First-principles data

amorphous InGaZnO4 (cooled at 3 K/ps), Zn atom (neighbours O at 1.93, 1.95 and 2.03 Å; H at 1.65 Å; nearest metal Zn at 2.54 Å; 1.65 Å from the defect) at an O vacancy holding two H (charge 0; as two H on metals; the missing O was bonded to 1 In, 1 Ga and 1 Zn; nearest metals Zn at 2.1 Å, In at 2.1 Å, Zn at 2.7 Å, Ga at 3.0 Å and Ga at 3.1 Å) by HSE06 on r2SCAN geometries (remark: such values missed their lab check; a learned potential made the glass) -> C_Q(⁶⁷Zn) -14.6 MHz, EFG asymmetry parameter η 0.72
ordinary In–O bond in the vicinity of the interface of amorphous Al2O3 on amorphous InGaZnO4, 2.0 Å into the amorphous InGaZnO4 from interface 1, total charge 0, reaction: In-O + H2O → In-OH + H-O by RPBE (remark: one path at one site in one model; the bonds that change differ from those named; not checked against measurements) -> initial-state energy on the reaction path, measured from the bare neutral site and isolated H2O 0.71 eV, relative energy of the transition state (zero: separated neutral site and H2O gas molecule) 1.03 eV, final-state energy relative to the isolated neutral site and gas-phase H2O 0.61 eV
isolated neutral F–Tl atom pair, zero of energy at infinitely separated atoms, lowest electronic state obtained by scalar-relativistic r2SCAN (remark: not checked against measurements; lacks spin-orbit coupling, which matters here) -> pair potential V(r) at r = 0.9 Å 136.8 eV, pair potential V(r) at r = 1 Å 85.83 eV, pair potential V(r) at r = 1.1 Å 53.25 eV, pair potential V(r) at r = 1.2 Å 31.73 eV, pair potential V(r) at r = 1.3 Å 17.47 eV, pair potential V(r) at r = 1.4 Å 8.409 eV
monoclinic ZrO2 in P21/c, C on O's site next to interstitial H, charge 0, spin 1/2, on the O site with 3 Zr at a mean 2.09 Å, about C1 symmetry, nucleus: Zr with 6 O at 2.04 to 2.29 Å and 1 C at 2.33 Å, 2.33 Å from the atom with the most spin by DD-PBE0 on HSE06 geometries (remark: this charge is never the stable one; the isotropic part lacks core polarization) -> anisotropic component (A∥ − A_iso)/2 of the ⁹¹Zr hyperfine tensor -6.53 MHz
WCl4(C2H4)⁺ + O + 2e⁻ channel in electron ionization of gaseous WOCl4(C2H4) by PBE0-D3(BJ)//ωB97X-D3(BJ) (remark: not checked against measurements) -> 0 K thermochemical threshold energy 13.55 eV
Ru(0001) (clean surface), reaction C2F3O2* → CF3* + CO2 at a full inhibitor layer of CF3COOH (bound by CF3COOH → C2O2F3* + ½ H2; 6.3 per nm²), surface cell area 1.57 nm² by transition-state theory on r2SCAN+rVV10 (remark: this method missed its lab check on layers' densities and losses; other bonds change too; with estimated vibrations) -> Arrhenius parameter Ea for the forward rate constant at 250 °C 2.01 eV, log10(A/s⁻¹) for the forward reaction at 250 °C 13.1, log10 of the forward rate coefficient in s⁻¹ at 250 °C -6.3, log10 of the reverse rate constant in s⁻¹ at 250 °C 7.6
bare Mo(110), trimethoxy(propyl)silane adsorbed, 1.12 nm² cell, gas at 10 Pa by transition-state theory on rev-vdW-DF2//r2SCAN+rVV10 (remark: this method missed its lab check on desorption; the adsorbed molecule has a nearly broken bond) -> lg θeq for molecular adsorption at 250 °C, with no reactions considered -0.8
bixbyite In2O3 in Ia-3, (Al_In + C_O) complex, charge +2, C1 symmetry, local vibrational mode: the 3rd highest of 7 by RPBE at r2SCAN's lattice (remark: its lab check passed, but had no case like this; the structure may be metastable in r2SCAN) -> ω_harm 796 cm⁻¹
gas-phase dissociative electron attachment e⁻ + InHMeCl → InHCl + CH3⁻ by r2SCAN-D4//ωB97X-D3(BJ) (remark: not checked against measurements) -> 0 K thermochemical threshold energy 2.54 eV
Ru(0001) surface covered by disordered RuO2 with 3.8 OH/nm² (Ru native-oxide model), bis(ethylcyclopentadienyl)ruthenium adsorbed on a full inhibitor layer of (dimethylamino)trimethylsilane (bound by SiMe3(NMe2) + H* → SiC3H9* + C2H7N; 2.5 per nm²), surface cell area 1.57 nm² by r2SCAN+rVV10 (remark: not checked against measurements; one patch of a glass that a learned potential made) -> adsorption energy for molecular (undissociated) adsorption, negative if favourable -0.71 eV
gas-phase dissociation AlBr3(NHMe2)⁻ → AlBr3⁻ + HNMe2 by ωB97M-V//ωB97X-D3(BJ) (remark: not checked against measurements) -> reaction energy for dissociation at 0 K 0.42 eV
transition state of the gas-phase ligand exchange Ir(acac)(cod) + SiH2Cl2 → Ir(cod)Cl + SiH2ClOC(CH3)(CHC(CH3)(O)), singlet path; acac: acetylacetonate, cod: 1,5-cyclooctadiene by ωB97X-D3(BJ) -> distance between the Si and O atoms of the bond being made 1.80 Å, forming-bond Si-O Mayer BO 0.68
wurtzite AlN with Be on 16.7% of the cation sites and Ti on 16.7% of the cation sites, stress-free, one quasi-random Al32Be8Ti8N48 cell by r2SCAN+rVV10 -> cell volume normalized per cation site 20.42 Å3, c/a axial ratio 1.567, mean wurtzite u value 0.3869
single O_Al defect 2.9 Å beneath the Al-terminated NiAl(100) surface, off-site relaxation of O by r2SCAN+rVV10 on rescaled rev-vdW-DF2 geometries (remark: the same calculation in rev-vdW-DF2 missed its lab check on pure metals; run without spin, though it may be magnetic; metastable, as a structure with a displaced host atom lies lower) -> E_seg (vs. equivalent site 5.7 Å deep, negative when this site is preferred) -1.26 eV
AlCp adsorbed on Al-terminated Al3Ta(110) by optB88-vdW//rev-vdW-DF2 (remark: the same calculation in rev-vdW-DF2 missed its lab check on binding energies) -> harmonic Gibbs free energy of adsorption at 10 Pa and 200 °C -0.14 eV, harmonic Gibbs free energy of adsorption at 10 Pa and 300 °C 0.11 eV, harmonic Gibbs free energy of adsorption at 10 Pa and 400 °C 0.35 eV
monoclinic HfO2 in P21/c, Be on Hf's site, net spin 0 μB at charge 0 and 1 μB at charge -1, in a metastable form at charge 0 by DD-r2SCAN (remark: it has rearranged away from the named sites; the same atoms are lower as another defect; one charge is never the lowest (negative U)) -> acceptor level (0/1-) above Ev 1.37 eV, acceptor level (0/1-) below Ec 5.21 eV
amorphous SiO2 of ordinary density, built by bond switching, one N2 molecule, at one cell's lowest site, centred 2.82 Å from the nearest atom of the undisturbed glass, closest contact N to O 2.89 Å by r2SCAN on r2SCAN+rVV10 geometries (remark: not checked against measurements; the glass is a bond-switching model) -> energy of solution from the gas phase (negative if energetically favourable) -0.02 eV
cubic W in Im-3m, Be replacing W at the coherent twin interface with (112) twin plane by RPBE on r2SCAN geometries (remark: not checked against measurements) -> E_seg at the site nearest the fault plane, negative for binding 0.238 eV, E_seg at the most stable site near the fault, negative for binding -0.281 eV
orthorhombic molybdenum platinum silicide MoPt2Si3 in Pmc21, r2SCAN-relaxed structure, a < c < b by r²SCAN -> Sharvin conductance per unit area through the (001) plane 0.346 ×10¹⁵ S/m², Sharvin conductance per unit area through the (100) plane 0.318 ×10¹⁵ S/m², Sharvin conductance per unit area through the (010) plane 0.189 ×10¹⁵ S/m², Sharvin conductance per unit area through the (110) plane 0.304 ×10¹⁵ S/m², Sharvin conductance per unit area through the (101) plane 0.354 ×10¹⁵ S/m², Sharvin conductance per unit area through the (011) plane 0.306 ×10¹⁵ S/m²
CHC adsorbed on Al-terminated θ-CuAl2(001) precovered with 13.7 O per nm², 1.46 nm² cell by rev-vdW-DF2 (remark: this method missed its lab check on clean surfaces; the surface itself rearranges; the layer rearranges into a lower form than its reference; the layer has a lower arrangement that the search missed; may include a further rebuilding of the surface) -> formation energy (reference species: CH4(g), H2(g)) 3.25 eV, change in E_ads with respect to the pristine surface (positive = less strongly bound) -0.01 eV
Si dangling bond (backed by two O and one Si) with added H near the interface of SiO2 on Si0.75Ge0.25(110) strained to Si, 1.4 Å from interface 1 on the amorphous SiO2 side by r²SCAN (remark: one site in one model; a lower structure may be missing; the same calculation in HSE06 missed its lab check) -> binding energy of H relative to a free H atom (positive if bound), charge state 0 before and after binding 3.82 eV, binding energy of H in the p-type limit (EF at the Si0.75Ge0.25 VBM, free-atom reference, positive if bound) 3.77 eV, binding energy relative to an isolated H atom with the Fermi level at midgap of Si0.75Ge0.25 (positive = bound) 3.82 eV, BE w.r.t. free H atom (positive = bound, EF at Si0.75Ge0.25 CB edge) 3.82 eV
TiCl4 adsorbed on the amorphous Al2O3 surface carrying 7.2 OH per square nanometre, adsorbed without dissociation, 0.90/nm² by HSE06-D3//r2SCAN+rVV10 (remark: not checked against measurements; one small patch, and a learned potential made the glass; the surface is metastable, as it has a lower form) -> adsorption energy E_ads (negative = exothermic) -1.75 eV
m-phase HfO2 (P21/c), uncompensated V_O site fraction 1.56%, fully relaxed Hf32O63 supercell by PBEsol (remark: not checked against measurements) -> ΔE vs. Pca2_1 -55.1 meV per formula unit
gas-phase dissociative electron attachment e⁻ + Ni(CO)3(SMe2) → Ni(CO)3⁻ + Me2S by PBE0-D3(BJ)//ωB97X-D3(BJ) (remark: not checked against measurements) -> 0 K thermochemical threshold energy -0.36 eV